First-principles data

CCSD(T)//ωB97X-D3(BJ) gives the gas-phase ligand exchange InF3 + GeH4 → InHF2 + GeH3F (remark: not checked against measurements) a H(products) − H(reactants) at 298 K of -32.2 kJ mol⁻¹.
finite-field PBEsol gives those unreacted O-H bonds that were held in place (4 per cell) around the step O-H* + HfCl4 → O-HfCl3* + HCl on α-quartz SiO2(10-10) with 7.6 vicinal silanols per nm² (1.3 nm² cell) (remark: not checked against measurements; each bond is taken as a local mode) a total integrated IR intensity of their stretching bands before the step (out-of-plane polarization) of 11 km/mol.
DD-PBE0 on HSE06 geometries predicts that Al-site Ca next to Al-site Ca in wurtzite AlN (charge -1, spin 1/2, about Cs symmetry, nucleus: N with 4 Al at 1.87 to 1.91 Å, 2.83 Å from the atom with the most spin, mean of 2 alike) has a ¹⁴N isotropic hyperfine coupling constant of 3.87 MHz, a dipolar hyperfine coupling T of ¹⁴N (A∥ = A_iso + 2T) of 2.55 MHz, a quadrupolar coupling constant CQ for nitrogen-14 of 0.20 MHz and a Voronoi atomic spin population ρ of 0.043 electrons.
LAK ΔSCF on r2SCAN geometries gives an In atom (with a share of the trapped electrons; neighbours O at 2.05, 2.12 and 2.35 Å; nearest metal In at 2.77 Å; 2.67 Å from the defect) at interstitial H (charge -1; as a hydroxyl; nearest metals Zn at 2.4 Å, Zn at 2.5 Å, In at 2.7 Å, In at 2.8 Å and In at 3.0 Å) in non-crystalline In-Zn oxide of metal composition In:Zn = 2:1 (remark: not checked against measurements; a learned potential made the glass; metals trap two of the electrons, and in HSE06 such forms are almost never as stable as charge +1; includes a lasting rearrangement of the glass; without the cell's charged background, about 0.2 eV higher per unit of positive charge) an In 3d BE shift vs. mean In BE of the defect-free film of -0.01 eV.
harmonic transition-state theory on rev-vdW-DF2 gives Ru(PF3)2* ⟶ Ru(PF3)* + PF3* on Ru/Si-terminated RuSi(110) with the CsCl structure and an Si areal density of 14.4 per nm² (supercell area of 0.97 nm²) (remark: this method missed its lab check on clean surfaces' barriers; the surface itself rearranges; the layer rearranges into a higher form than its reference, and a lower one may exist; the barrier may be too high, as the path starts above the reactants' lowest state) a 200 °C forward rate constant, log10(k/s⁻¹) of -3.0, a 300 °C forward rate constant, log10(k/s⁻¹) of 0.0 and a 400 °C forward rate constant, log10(k/s⁻¹) of 2.1.
RPBE on rescaled r2SCAN geometries gives a pair of substitutional Mn and P atoms on the Cu sublattice of Cu (space group #225) (supercell of 108 sites, pair distance 2.56 Å, ideal sites 2.53 Å apart, 4 shared host neighbours) (remark: the same calculation in r2SCAN missed its lab check on indium's pairs in Cu and Ag) a pair binding energy (positive when binding is favorable) of 0.104 eV.
rev-vdW-DF2 gives the reaction TiI* + H* → Ti* + HI* on Si/Ti-terminated Ti5Si3(0001) (remark: this method puts whole depositions too far uphill; the program warned about an electronic state) a reaction energy E_rxn, non-interacting separate adsorbates of 3.03 eV.
r2SCAN+rVV10 gives vacancy-compensated C-doped ZrO2 (monoclinic, P21/c) with 1.56% C on anion sites and 1.56% vacancies on O sites (Zr32CO62 cell at its equilibrium lattice parameters) a theoretical density of 5.775 g/cm3 and an effective polar optical phonon frequency of 351 cm^-1.
ωB97X-D3(BJ) gives gaseous Sc(NEtMe)2(OH)⁺ (doublet, rearranged, cation of: bis(ethylmethylamido)(hydroxo)scandium) a q_Hirshfeld(Sc) of 0.66 e and a Hirshfeld spin on Sc of 0.02.
r²SCAN gives Hf-site Si next to Hf-site W in monoclinic HfO2 (total magnetic moment 1 μB for q = +1 and 2 μB for q = 0, metastable configuration at q = 0) (remark: such energies were too low in their lab check) a classical (Franck-Condon) emission energy for radiative electron capture at charge +1 of 0.40 eV and a vertical optical transition energy for electron ionization at q = 0 of 2.17 eV.
HSE gives Ga-site Be next to N-site P in wurtzite GaN (space group #186) (charge 0, spin 1/2, about Cs symmetry, nucleus: Ga with 4 N at 1.94 to 1.95 Å, 4.77 Å from the atom with the most spin, mean of 2 alike) a ⁶⁹Ga nuclear quadrupole coupling eQV_zz/h of 3.22 MHz, an asymmetry parameter η of 0.69, a Voronoi atomic spin population ρ of 0.007 electrons, a s contribution to the site's PAW-sphere spin magnetisation of 0.001 electrons, a site-projected net spin of p character (PAW sphere) of 0.006 electrons and an integrated d spin density inside the atomic PAW sphere of 0.003 electrons.
r²SCAN gives an added Sc atom in a-Si2N2O (in the +2 charge state, mean over the most stable site of each cell) (remark: a learned potential made the glass; charge or spin leaves the guest in some cells; the guest binds to a flaw of the glass in some cells) a q_Bader(Sc) of 2.06 e and a net spin moment of 1 Bohr magnetons.
harmonic transition-state theory on optB88-vdW//rev-vdW-DF2 predicts that the reaction H2* → 2 H* on Ir(211) precovered with 2.2 (Cp) per nm² (1.82 nm² cell) (remark: the same calculation in rev-vdW-DF2 missed its lab check on clean surfaces' barriers; the saddle is mainly another motion than the bond's breaking) has a log10 of the reverse rate constant in s⁻¹ at 300 °C, per site at unit coverages of 3.7.
PW6B95-D3(BJ)//ωB97X-D3(BJ) predicts that the product complex (PC) for the ligand exchange WBr5(g) + SiH(CH3)3(g) → WHBr4(g) + SiBr(CH3)3(g) (spin doublet) (remark: not checked against measurements; strong spin-orbit coupling is left out) has a ΔH_298 with respect to the isolated reactants of -63.4 kJ mol⁻¹.
PBEsol + non-self-consistent spin-orbit coupling on rescaled r2SCAN geometries gives a freestanding 3.9-nm-thick (100)-oriented thin film of PtAl (space group #198) (32 atomic layers, both surfaces Al/Pt-terminated and cut 0.92 Å above the next Al/Pt plane, T = 300 K, transport along the higher-conductivity in-plane <100> direction) (remark: not checked against measurements) a ballistic-limit G/W (chemical potential shift Δμ = -0.2 eV) of 13.5 G₀/nm, a ballistic-limit G/W (chemical potential shift Δμ = -0.1 eV) of 10.5 G₀/nm, a ballistic-limit G/W (chemical potential shift Δμ = +0.1 eV) of 8.01 G₀/nm and a ballistic-limit G/W (chemical potential shift Δμ = +0.2 eV) of 8.81 G₀/nm.
HSEsol gives O-site Cl next to Ga-site Mg in β-Ga2O3 (most stable geometry for each charge state) (remark: not checked against measurements) a lowest principal value of the force dipole tensor at defect charge q = 0 (positive when it dilates the crystal) of 11.9 eV, a middle principal value of the elastic dipole tensor Pij at q = 0 (positive = expands the crystal) of 13.5 eV and a largest principal value of the elastic dipole tensor in charge state 0 (positive for lattice expansion) of 17.0 eV.